First-principles data

Task: estimate the GW (G₀W₀@r2SCAN) result for Na3VO4·3H2O in No. 146.
Answer: calculated band gap E_g 7.11 eV

Q: What does HSE give for GeSeSnTe in No. 160?
A: The calculated band gap E_g is 0.06 eV.

Task: estimate the HSE result for Li2N4PuSr2 in No. 12.
Answer: calculated band gap E_g 1.56 eV

Task: estimate the HSE result for Ce2HgK3S6 in No. 12.
Answer: calculated band gap E_g 0.53 eV